Computed values

[r2SCAN meta-GGA] La2Pd2Bi (P4/mbm), neutral Bi-on-Pd antisite, 30-atom cell, from the pure elements: formation energy = 0.55 eV
[GGA-PBEsol] AgPd₇Se₂ (I4/mmm), v_Pd× (12-fold site), 30-atom supercell, referenced to the pure elements: formation energy = 1.43 eV
[N12] Y2GeCl2 (R-3m), neutral Cl-on-Ge antisite, 35-atom cell, from the pure elements (remark: doubtful: it includes the strain energy of another functional's geometry): formation energy = -1.43 eV
[HSE06 hybrid DFT] Co2HfCSi (Cmcm), neutral O interstitial, 30-atom cell, from the pure elements (remark: doubtful: it includes the strain energy of another functional's geometry): formation energy = 0.52 eV
[PET-OMat-S (machine-learned potential)] HfNb₂Ta₂ (R3̄m), Ta_Hf×, 35-atom supercell, referenced to the pure elements: formation energy = -0.13 eV
[GGA-PBEsol] La2Pt3NiGa4 (P-4m2), neutral Ga interstitial, 30-atom cell, from the pure elements: formation energy = 0.65 eV
[PET-OMat-S (machine-learned potential)] Au₂Si₂Y (I4/mmm), Auᵢ×, 25-atom supercell, referenced to the pure elements: formation energy = 2.07 eV
[BLYP] AlBe₄Co (F4̄3m), v_Co×, 48-atom supercell, referenced to the pure elements (remark: doubtful: it includes the strain energy of another functional's geometry): formation energy = 3.40 eV
[vdW-DF-cx] CdCsHgRbSb₂ (P3m1), v_Cd×, 24-atom supercell, referenced to the pure elements (remark: doubtful: it includes the strain energy of another functional's geometry): formation energy = 1.40 eV
[HSE06 hybrid DFT] CSi₁₁ (Pmm2), Siᵢ×, 48-atom host supercell, Si-rich regime (remark: doubtful: it includes the strain energy of another functional's geometry): formation energy = 1.31 eV
[r2SCAN meta-GGA] Hg₃S₄Zn (P4̄3m), v_Zn×, 32-atom supercell, referenced to the pure elements: formation energy = 3.99 eV
[GGA-PBEsol] NpAs2 (P4/nmm), neutral As interstitial, 24-atom cell, Np-rich: formation energy = 2.65 eV
[r2SCAN meta-GGA] Pt₃Ti₅ (P6₃/mcm), Pt_Ti× (15-fold site), 32-atom host supercell, Ti-rich regime: formation energy = 2.28 eV
[r2SCAN meta-GGA] Pd₂SbY (P6₃/mmc), v_Sb×, 32-atom supercell, referenced to the pure elements: formation energy = 2.77 eV
[SevenNet-0 (machine-learned potential)] Au₁₀CaPd₂ (P1̄), v_Au× (14-fold site), 26-atom supercell, referenced to the pure elements: formation energy = 0.46 eV
[HSE06 hybrid DFT] InNb₆Ta (Pm3̄), v_Ta×, 32-atom supercell, referenced to the pure elements (remark: doubtful: it includes the strain energy of another functional's geometry): formation energy = 3.89 eV
[PET-OMat-S (machine-learned potential)] As₄Ga₆PSb (Cm), P_As× (site 2 of 4), 36-atom supercell, referenced to the pure elements: formation energy = -0.13 eV
[GGA-PBEsol] CrMo₂N₄Ru (P3m1), v_Ru×, 32-atom supercell, referenced to the pure elements: formation energy = -2.12 eV
[DFT-LDA] Ga₃In₅SSe₇ (P1), Inᵢ×, 32-atom supercell, referenced to the pure elements (remark: doubtful: it includes the strain energy of another functional's geometry): formation energy = 0.79 eV
[r2SCAN+rVV10+SOC] IrSc₄Zn₃ (P4/mmm), v_Zn× (site 1 of 3), 32-atom supercell, referenced to the pure elements: formation energy = 1.58 eV
[vdW-DF-cx] Sc3AuO (I4/mcm), neutral Au vacancy, 30-atom cell, from the pure elements (remark: doubtful: it includes the strain energy of another functional's geometry): formation energy = 4.24 eV
[HSE06 hybrid DFT] Ag3GaTe4 (I-42m), neutral Te vacancy, 32-atom cell, from the pure elements (remark: doubtful: it includes the strain energy of another functional's geometry): formation energy = 0.48 eV
[PET-MAD-S 1.6 (machine-learned potential)] Mg3ZrPd4 (P4/mmm), neutral Pd-on-Mg antisite (8-fold site), 32-atom cell, from the pure elements: formation energy = 0.83 eV
[PET-OMAD-S (machine-learned potential)] In₂Pt₉Zn (P4/mmm), In_Pt× (site 3 of 4), 24-atom supercell, referenced to the pure elements: formation energy = 0.06 eV
[SevenNet-0 (machine-learned potential)] Fe₄TaZn (F4̄3m), Nᵢ×, 24-atom supercell, referenced to the pure elements: formation energy = 0.05 eV
[r2SCAN+rVV10] CoNi7 (P-6m2), neutral C interstitial, 24-atom cell, Ni-rich (remark: doubtful: it includes the strain energy of another functional's geometry): formation energy = 0.93 eV
[r2SCAN meta-GGA] AsB₂P (P4̄m2), As_B×, 32-atom supercell, referenced to the pure elements: formation energy = 4.46 eV
[HSE06+D3(BJ)] Mo₄S₇Te (Cm), v_Mo× (site 4 of 4), 24-atom supercell, referenced to the pure elements (remark: doubtful: it includes the strain energy of another functional's geometry): formation energy = 5.76 eV
[DFT-LDA] Ge₆SiSn (Cm), v_Si× (next to 4 Ge), 48-atom supercell, referenced to the pure elements (remark: doubtful: it includes the strain energy of another functional's geometry): formation energy = 2.54 eV
[GGA-PBEsol] PtTa₈ (I4/mmm), Pt_Ta× (8-fold site), 27-atom host supercell, Ta-rich regime: formation energy = 1.17 eV
[r2SCAN meta-GGA] K3OBr (P4/mbm), neutral Br vacancy, 30-atom cell, from the pure elements: formation energy = 4.53 eV
[r2SCAN meta-GGA] AgPd₃S₄ (P4₂/m), v_Pd× (site 2 of 2), 32-atom supercell, referenced to the pure elements: formation energy = 2.35 eV